Simulation summary

At the hybrid DFT (HSE06) level, a Rh_Si center in orthorhombic Si₂CN₄ in Aea2, orthorhombic (12.5% Rh-doped) (remark: doubtful: the cells may differ in a second way, such as a distortion that only some of them made, so their differences needn't come from the stated change) shows a lattice constant a of 5.521 Å, a lattice parameter b of 13.69 Å, a unit-cell edge length c of 4.882 Å, an avg. dopant–NN distance (4 neighbors) of 1.958 Å and a relative change in volume per atom of -1.317 %.
According to DFT (r2SCAN), tetragonal PdZn₃ in I4/mmm, tetragonal has a lattice constant a of 3.710 Å, a unit-cell edge length c of 8.065 Å, a volumetric mass density of 9.052 g/cm³, a mean NN distance of 2.623 Å and a minimum atomic pair distance r_min of 2.623 Å.
According to DFT (r2SCAN), a Bi_Sr center in tetragonal SrTiO₃ in I4/mcm, tetragonal (25% Bi-doped) has a lattice constant a of 5.539 Å, a unit-cell edge length c of 7.898 Å and a relative change in volume per atom of 1.662 %.
At the DFT (r2SCAN) level, Bi2AsTe in R-3m shows a lattice constant a of 4.513 Å and a unit-cell edge length c of 20.50 Å.
According to DFT (r2SCAN), Hf2Ti3Al2C3 in R-3m has a lattice constant a of 3.158 Å and a unit-cell edge length c of 49.44 Å.
At the r²SCAN+D3(BJ) level, an Al_In center (site 1 of 7) in trigonal In₇GaSe₅S₃ in P3m1, trigonal (4.76% Al-doped) shows a lattice constant a of 3.913 Å, a unit-cell edge length c of 33.25 Å, an avg. dopant–NN distance (4 neighbors) of 2.405 Å and a relative change in volume per atom of -0.805 %.
According to DFT (r2SCAN), an Au_Ni center (next to 2 Cr, 2 Fe and 8 Ni) in tetragonal CrFeNi₆ in P4/mmm, tetragonal (1 out of 24) has a lattice constant a of 3.554 Å, a unit-cell edge length c of 7.125 Å, an avg. dopant–NN distance (12 neighbors) of 2.581 Å and a relative change in volume per atom of 2.440 %.
At the DFT (r2SCAN) level, Ca substituting for Cd in Cu2CdSiS4 in Pmn21 (1 in 4) shows a lattice constant a of 7.754 Å, a lattice parameter b of 6.402 Å, a unit-cell edge length c of 6.226 Å, an avg. dopant–NN distance (4 neighbors) of 2.704 Å and a relative change in volume per atom of 1.071 %.